First-principles data

| Crystal | Symmetry | Functional | Result |
|---|---|---|---|
| Ta | Fm-3m | PW91 | density of states within about 0.2 eV of the Fermi level 1.241 states/eV per atom; mean Fermi velocity 5.512 10⁵ m/s |
| tetragonal HfFePdSi2 | I-4m2 | r2SCAN | density of states within about 0.2 eV of the Fermi level 0.451 states/eV per atom |